DFT results

| Formula | Symmetry | Method | Remark | Formation energy [eV atom⁻¹] | experiment |
|---|---|---|---|---|---|
| RbBrF | I4/mmm | AM05 | - | -1.99 | - |
| MgAuF4 | P21/c | SevenNet-l3i5 (machine-learned potential) | - | -2.19 | - |
| Ba₂SiO₄ | Fddd | DFT (LDA) | - | -3.33 | Ba2SiO4 (orthorhombic, Pnma): formation enthalpy = -2272.3 kJ/mol (298 K) |
| TaNbCN | R3m | r2SCAN+SOC | - | -0.95 | - |
| full-Heusler CrCo₂In | - | r2SCAN+rVV10 | - | 0.21 | - |
| AgAuCuVTe₄ | P222 | DFT (LDA) | - | -0.15 | - |
| BiTeF | P6₃mc | DFT (LDA) | - | -1.12 | - |
| Ca₂Zn₂Al | Immm | DFT (LDA) | doubtful: it includes the strain energy of another functional's geometry | -0.31 | - |
| NaAlAsH | P6₃mc | DFT (PBEsol) | - | -0.41 | - |
| B2 PdAl | Pm3̄m | MS1 | - | -1.01 | PdAl (phase not stated): formation enthalpy = -180 kJ/mol |
| Mo₂CrMn₃ | R3̄m | DFT (PBEsol) | - | -0.05 | - |
| K₂RbScI₆ | R3 | SevenNet-l3i5 (machine-learned potential) | - | -1.51 | - |
| Sc₂In₃AlN₆ | C2/m | PET-OMAD-S (machine-learned potential) | - | -0.77 | - |
| Y₇InO₁₂ | Pm | DFT (PBEsol) | - | -3.29 | - |
| CsLaTe₂ | R3m | SCAN | doubtful: it includes the strain energy of another functional's geometry | -1.68 | - |
| TaWV₂S₈ | Pmm2 | rVV10 | - | -0.99 | - |